Computed values

Q: What does r2SCAN+U give for a neutral vacant vanadium site ($\mathrm{Va_{V}}$) in Fe$_{3}$CrV$_{4}$O$_{16}$ (C2, no. 5)?
A: The total magnetic moment change ΔM upon vacancy formation is 1 μ_B.

Q: What does r²SCAN give for a neutral vacant O site ($\mathrm{Va_{O}}$) in Pr$_{2}$PdO$_{4}$ (Cmce, no. 64) (remark: 4f moments left out)?
A: The total magnetic moment change ΔM upon vacancy formation is 0.00 μ_B.

Q: What does r²SCAN give for a neutral vacant Se site ($\mathrm{Va_{Se}}$) in Zn$_{3}$Ga$_{2}$Se$_{6}$ (C2, no. 5)?
A: The total magnetic moment change ΔM upon vacancy formation is 0.00 μ_B.

Q: What does r2SCAN+rVV10 give for a neutral vacant Al site ($\mathrm{Va_{Al}}$) in CuAu-ordered Ga$_{0.5}$Al$_{0.5}$As?
A: The total magnetic moment change ΔM upon vacancy formation is 2.6 μ_B.

Q: What does r2SCAN+rVV10 give for a neutral vacant Se site ($\mathrm{Va_{Se}}$) in ordered Mg$_{0.4}$Cd$_{0.6}$Se (Cmc2$_{1}$, no. 36)?
A: The total magnetic moment change ΔM upon vacancy formation is 0.00 μ_B.

Q: What does r²SCAN give for a neutral vacant Cu site ($\mathrm{Va_{Cu}}$) in CuHg$_{2}$BS$_{4}$ (I-4, no. 82)?
A: The total magnetic moment change ΔM upon vacancy formation is 0.00 μ_B.

Task: estimate the r²SCAN result for a neutral vacant Ag site ($\mathrm{Va_{Ag}}$) in AgHgS (P2$_{1}$/c, no. 14).
Answer: total magnetic moment change ΔM upon vacancy formation 0.00 μ_B

Task: estimate the r²SCAN result for a neutral vacant O site ($\mathrm{Va_{O}}$) in KBiO$_{2}$ (C2/c, no. 15).
Answer: total magnetic moment change ΔM upon vacancy formation 0.00 μ_B

Q: What does r²SCAN give for a neutral Ag vacancy in AgCuSe2 (P21/c)?
A: The total magnetic moment change ΔM upon vacancy formation is 0.00 μ_B.

Task: estimate the r²SCAN result for a neutral vacant O site ($\mathrm{Va_{O}}$) in Na$_{2}$CuO$_{2}$ (Immm, no. 71).
Answer: total magnetic moment change ΔM upon vacancy formation 2 μ_B

Task: estimate the r²SCAN result for a neutral Mo vacancy in Na2MoO4 (Fd-3m).
Answer: total magnetic moment change ΔM upon vacancy formation 0.00 μ_B

Q: What does r2SCAN+rVV10 give for a neutral vacant Bi site ($\mathrm{Va_{Bi}}$) in Ra$_{2}$BiFeS$_{5}$ (Pnma, no. 62)?
A: The total magnetic moment change ΔM upon vacancy formation is 1 μ_B.